rhombohedral Sb2SiSe4 [R-3m, #166] by the study of doping limits (r²SCAN+rVV10, against HSE06's band edges) => p-type doping limit above the VBM 1.04 eV
triclinic Zr15N16 [P-1, #2] by r²SCAN+rVV10 => net magnetic moment μ 0.0 Bohr magnetons per atom
tetragonal ZnBeTe2 [I-42d, #122] by r²SCAN+rVV10 => net magnetic moment μ 0.0 Bohr magnetons per atom
Sc2FeSi2 [C2/m] by r²SCAN+rVV10 => bulk modulus 112 GPa
Cu2Sb-type manganese aluminum germanide [P4/nmm, #129], double counting: fixed, kelvin: 600 by r²SCAN+DMFT at 600 K with a fixed double counting => minimum of the magnetic-ion character at the VBM and at the CBM (DMFT, 0 if gapless or if the gap is set by a wide band) 0.00 %
orthorhombic Mg2InSbN4 [Pmn21, #31] by DFT (r2SCAN) => computed energy gap 1.5 eV
Zn2Si2AsP3 [C2], neutral Zn vacancy, Zn-rich by DFT (r2SCAN) => E_f 3.3 eV
LaAlS3 [Pnma] by hybrid DFT (HSE06) => computed energy gap 1.4 eV
L12 Cu3Au, (111)-oriented surface by DFT (r2SCAN) => electron work function 4.9 eV
α-BaZn2As2 by r²SCAN+rVV10 => elongation of the Wulff polyhedron 1.01, flatness of the Wulff polyhedron 1.02, dominant facet family's share of the equilibrium crystal shape (ECS) area 21 %, mean surface energy of the equilibrium morphology 0.83 J m-2, formation energy at a particle size of 5 nm -0.698 eV per atom, sphericity Ψ of the equilibrium particle shape 0.95
Th3OsTe2 [C2/m], (001) surface by r²SCAN+rVV10 => surface energy 1.0 J m-2
orthorhombic ScRh4Si2 [Pnma, #62], (211)-oriented surface by DFT (r2SCAN) => surface energy 2.1 J m-2
hexagonal Sc3SiN2 [P63/mmc, #194], (10-10)-oriented surface by RPBE => DFT-RPBE adsorption energy E_ad of molecularly adsorbed N2 -0.31 eV
hexagonal Ta3NbC4 [P-6m2, #187], (20-21)-oriented surface by DFT (r2SCAN) => surface energy 2.6 J m-2
triclinic Ca2Bi2O5 [P-1, #2] by r²SCAN, of the electrons alone, at long wavelengths => n 2.107, n_max − n_min 0.125
tetragonal Nb4GaB [P4/mcc, #124], (112)-oriented surface by DFT (r2SCAN) => electron work function 3.8 eV
monoclinic NaGa(SO4)2 [C2/m, #12] by hybrid DFT (HSE06) => computed E_g^dir 6.92 eV
cubic SrVO3 by DFT-PBEsol (remark: the magnetic order is undecided) => maximum local magnetic moment 0.14 μB, net magnetization 0.04 T, Fermi-level spin polarization magnitude 7 %, E(lowest non-FM order) − E(FM) 2 meV per magnetic atom
higher manganese silicide Mn4Si7, (104)-oriented surface by DFT (r2SCAN) (remark: may be polar) => surface energy 2.0 J m-2
triclinic Cu2WO4 [P-1, #2] by DFT (r2SCAN) => crystal density 7.10 g cm⁻³, decomposition energy (negative if stable) 54 meV atom⁻¹, cohesive energy of the solid 5.36 eV per atom
orthorhombic CaIn2Se4 [Fddd, #70] by hybrid DFT (HSE06) => computed E_g^dir 2.46 eV, computed band gap including spin-orbit coupling 2.37 eV
orthorhombic CaIr2B2 [Fddd, #70] by DFT (r2SCAN) => G 65 GPa, elastic modulus (E) 174 GPa
Mg3NF3 [Pm-3m] by r²SCAN+rVV10 => bulk modulus 122 GPa
cubic MgCr2Se4 [Fd-3m, #227], (311)-oriented surface by DFT (r2SCAN) => surface energy 0.8 J m-2
tetragonal BaSc2Bi2O [P4/mmm, #123] by DFT (r2SCAN) => G 35 GPa, elastic modulus (E) 86 GPa
clinopyroxene CaZnGe2O6 by derived from a search for surface states (r²SCAN) (remark: may differ on a face or cut of like energy) => bulk bandgap retention at the surface with a semilocal functional 95 %
rhombohedral Co10SnGe2O16 [R-3m, #166] by r²SCAN+U => crystal density 6.07 g cm⁻³, decomposition energy (negative if stable) 30 meV atom⁻¹
NbSn [P213], (110) surface by DFT (r2SCAN) (remark: on (110), N next to Nb, H to Nb and Sn) => E_ads(dissociated NH3, adjacent fragments, r2SCAN) -1.36 eV
rhombohedral SeF6 (selenium hexafluoride) [R-3, #148] by HSE06+D3 => E_form -1.7 eV per atom
TaSb3O7 [C2221] by DFT (r2SCAN) => crystal density 6.70 g cm⁻³, decomposition energy (negative if stable) 156 meV atom⁻¹, cohesive energy of the solid 5.03 eV per atom
triclinic ScGa17O18(AsO4)6 [P1, #1] by r²SCANh => E_form -1.9 eV per atom
orthorhombic Cs2AgVS4 [Fddd, #70] by DFT (r2SCAN) => clamped-ion permittivity ε_∞ computed with the r2SCAN functional 4.14